According to AFQMC on cohesion (against r2SCAN+rVV10), rhombohedral BiSbTeSe2 (R3m) has a cohesive energy correction ΔE_coh from AFQMC of -0.03 eV per atom.